crystal & system & theory & remark & result \\
\hline
CH2 adsorbed on Ru(0001) precovered with 0.6 cymene per nm² & 1.59 nm² cell, cymene: p-cymene & rev-vdW-DF2 & - & net Bader charge of the adsorbate -0.48 e; ΔΦ (after minus before adsorption) -0.11 eV; highest adsorbate normal-mode frequency (harmonic approximation) 2943 cm⁻¹ \\
EtSH adsorbed on AlN(10-10), with one F on each top Al and one H on each top N & undissociated, 1.08 molecules/nm² & r2SCAN+rVV10 & - & net Bader charge of the adsorbate 0.06 e; vacuum energy level shift on adsorption -0.62 eV \\
MoBr4 adsorbate on the Si termination of Mo3Si(110) with an existing N(CH3)2 adlayer (3.7 N(CH3)2 nm⁻²) & periodic surface cell of 1.35 square nanometres & rev-vdW-DF2 & the layer rearranges into a higher form than its reference, and a lower one may exist; the search may have missed a lower arrangement of the layer & net Bader charge of the adsorbate -1.07 e; ΔΦ (after minus before adsorption) 1.01 eV; highest adsorbate normal-mode frequency (harmonic approximation) 232 cm⁻¹ \\